Computed values

formula	symmetry	case	theory	remark	result
B₂NP	R3m	(10-10) in-plane biaxial strain of +3%	SevenNet-l3i5 (machine-learned potential)	-	energy difference ΔE with respect to the unstrained lattice 26.54 meV atom⁻¹; average of the two in-plane principal stresses (tension taken as positive) 16.55 GPa
Na4GaI2Cl3	Cm	-	r2SCAN meta-GGA	doubtful	hole eff. mass (directional harmonic avg.) 2.849 mₑ
Cs₂ZnSi	Cmcm	-	DFT (PBEsol)	-	bulk elastic modulus 15 GPa
Ta₇Mo	Cmmm	-2.4% biaxial strain parallel to (010), zero out-of-plane strain	EAM (force field)	-	lowest zone-centre optic mode frequency (negative when imaginary) 80.79 cm⁻¹